{"compound": "NiO", "system": "sheet, -1.5% biaxial strain in its plane", "method": "CHGNet 0.3.0 (machine-learned potential)", "strain-induced change in total energy [meV per atom]": 3.440, "average in-plane stress σ2D (+ tensile, − compressive) [N/m]": -0.687}